Calculated properties

When Al11 Ge1 Zr4 in Pmmm, #47 is calculated with DFT (r2SCAN), the E_form is -0.50 eV per atom.
When Ge4 P4 Rh1 in P1, #1 is calculated with DFT (r2SCAN), the E_form is -0.22 eV per atom.